compound; space group; system; functional; remark; highest-frequency Γ mode without LO–TO splitting [cm⁻¹]
Ba2Au; P-3m1, trigonal; -; vdW-DF2; without LO-TO splitting; 79
Sr2SnPbSi; Pm, monoclinic; -1.2% (010) biaxial strain; HSE06; without LO-TO splitting; 296
In3Ga3Sb2P4; Cm, monoclinic; +1.6% (001) biaxial strain; PBEsol; without LO-TO splitting; 335
Ba2Zn; I4/mcm, tetragonal; -; HSE06; without LO-TO splitting; 92
La2CuNiSb2; P-6m2, hexagonal; -; PBEsol; without LO-TO splitting; 222
Nb2Pt3; I4/mmm, tetragonal; -; PET-OMat-S (machine-learned potential); without LO-TO splitting; 212
InAlTe2; Cc; -; PET-OMAD-S (machine-learned potential); without LO-TO splitting; 318
WAlS4; C2/m; -; r2SCAN; without LO-TO splitting; 461
Sr3GeO4; Amm2; -; r2SCAN; without LO-TO splitting; 566
LaRu2Si2N; I4/mmm, tetragonal; -; HSE12s; without LO-TO splitting; 1004
AuSnSb2; Cmmm, orthorhombic; -; HSE06; without LO-TO splitting; 136
Ta2W3; R-3m, rhombohedral; -; r2SCAN; without LO-TO splitting; 203
MgHg3STe3; Amm2; -; r2SCAN; without LO-TO splitting; 269
TaWRu4Pt2; C2/m, monoclinic; -; PET-MAD-S 1.6 (machine-learned potential); without LO-TO splitting; 254
cubic antiperovskite Mg3NSb; -; under 10 GPa pressure; PBEsol; without LO-TO splitting; 551
TaNbWMo; I4/mmm, tetragonal; (001) plane strained biaxially by -1.5%, remaining dimensions unchanged; r2SCAN; without LO-TO splitting; 261
AlAg2; I4/mmm, tetragonal; -; optB88-vdW; without LO-TO splitting; 191
Ge7Si3; R3m, rhombohedral; +1.6% (11-20) biaxial strain; r2SCAN; without LO-TO splitting; 455
WSi; P4/nmm; -; r2SCAN; without LO-TO splitting; 390
Y2RuSi; Amm2; -; PBEsol; without LO-TO splitting; 344
TiNiIn5; P4/mmm; -; PBEsol; without LO-TO splitting; 201
PtAu4; I4/m; +0.75% biaxial strain in the (100) plane; PBEsol; without LO-TO splitting; 145
Mg4SnSb; P4/mmm, tetragonal; -; MACE-MPA-0 (machine-learned potential); without LO-TO splitting; 229
Na2CdGeSe4; I-42m, tetragonal; -; r2SCAN; without LO-TO splitting; 278